Computed values

According to DFT-r2SCAN, Ti4Fe8GeSi3 (R-3m) has an average QTAIM charge of Ti of 1.34 e, an average QTAIM charge of Fe of -0.54 e, an average QTAIM charge of Ge of -0.38 e and an average QTAIM charge of Si of -0.21 e.